First-principles data

crystal, case, functional, remark, "infrared intensity (per cell, field normal to the surface) [km/mol]"
"SiO2 (amorphous, surface OH: 4.1 nm⁻²)", "band of the Si-O stretch of OH bonded to Si (mixed with the motion of the slab's own bonds; bend of OH bonded to Si; 6 modes per cell) at the reacting site before the step O-H* + O-MoCl4* → (O)2MoCl3* + HCl (earlier: MoCl5 binds at O-H and loses Cl as HCl), cell area 1.5 nm²", r²SCAN+rVV10, "not checked against measurements; one small patch, and a learned potential made the glass", 520